Task: estimate the MGGAC result for VPt₂Se₄Te₂ (space group C2/m, No. 12).
Answer: DOS within ~0.4 eV of E_F 0.307 states/eV per atom, spin polarization near the Fermi level 29.52 % and max. atomic spin moment m_s 1.829 μB

Task: estimate the HSE06+D3(BJ) result for a Sb substitutional on Te (SbTe) in Mg₂TeCl₂ (space group R-3m, No. 166) (25% Sb doping).
Answer: theoretical largest spacing between adjacent energy levels near the Fermi level 0.915 eV and theoretical HOMO-LUMO energy gap ΔE_HL 0.000 eV